crystal, symmetry, method, result
AuS3SnY, Pnma, DFT (r2SCAN), electron DOS mass m_de 1.1 m₀; N_C (300 K) 2.7e+19 cm⁻³; energy separation to the next conduction band 0.00 eV; hole effective mass 0.61 m₀; m_dh* 0.63 m₀; N_V (300 K) 1.2e+19 cm⁻³
Sc4Sb2O, I4/mmm, DFT (r2SCAN), G 43.0 GPa; Young's modulus (Y) 111 GPa; Poisson ratio 0.29; crystallographic density D_x 5.21 g/cm3; bulk modulus (K) 84.8 GPa; Ranganathan–Ostoja-Starzewski anisotropy index 1.1